Computed values

BBa2BrO3 (P-3m1, #164)
functional: r2SCAN meta-GGA
mean Bader charge (Ba): 1.59 e
mean Bader charge (B): 2.39 e
mean Bader charge (O): -1.59 e
mean Bader charge (Br): -0.81 e

Br6CaNaSc (P-31c, #163)
functional: r2SCAN+rVV10
mean Bader charge (Na): 0.88 e
mean Bader charge (Ca): 1.56 e
mean Bader charge (Sc): 1.94 e
mean Bader charge (Br): -0.73 e

K4Mo4O16Th (I41/a, #88)
functional: r2SCAN meta-GGA
mean Bader charge (K): 0.89 e
mean Bader charge (Th): 2.93 e
mean Bader charge (Mo): 2.72 e
mean Bader charge (O): -1.08 e

CuMnO6Sb (P42nm, #102)
functional: r2SCAN+U
mean Bader charge (Cu): 1.53 e
mean Bader charge (Mn): 2.07 e
mean Bader charge (Sb): 3.10 e
mean Bader charge (O): -1.12 e

low-temperature Ir2LaSi2
functional: r2SCAN meta-GGA
mean Bader charge (La): 1.58 e
mean Bader charge (Ir): -1.47 e
mean Bader charge (Si): 0.68 e

Ge3HoNi (Cmmm, #65)
functional: r2SCAN meta-GGA
mean Bader charge (Ho): 1.60 e
mean Bader charge (Ni): -0.55 e
mean Bader charge (Ge): -0.35 e

Br9K4Pu2 (P-3c1, #165)
functional: r2SCAN+U
mean Bader charge (K): 0.86 e
mean Bader charge (Pu): 1.76 e
mean Bader charge (Br): -0.77 e

Ag2I6Rb2Sr (C2/m, #12)
functional: r2SCAN+rVV10
mean Bader charge (Rb): 0.85 e
mean Bader charge (Ag): 0.33 e
mean Bader charge (Sr): 1.54 e
mean Bader charge (I): -0.65 e

Ag2InZr (P4mm, #99)
functional: r2SCAN meta-GGA
mean Bader charge (Ag): -0.40 e
mean Bader charge (Zr): 1.07 e
mean Bader charge (In): -0.28 e

MoNb14Rh (P4/mmm, #123)
functional: r2SCAN meta-GGA
mean Bader charge (Nb): 0.16 e
mean Bader charge (Mo): -0.69 e
mean Bader charge (Rh): -1.50 e

IrRh2W (Ama2, #40)
functional: r2SCAN meta-GGA
mean Bader charge (W): 1.20 e
mean Bader charge (Rh): -0.31 e
mean Bader charge (Ir): -0.58 e

AlHf2Nb (P4/mmm, #123)
functional: r2SCAN meta-GGA
mean Bader charge (Hf): 0.68 e
mean Bader charge (Nb): -0.55 e
mean Bader charge (Al): -0.81 e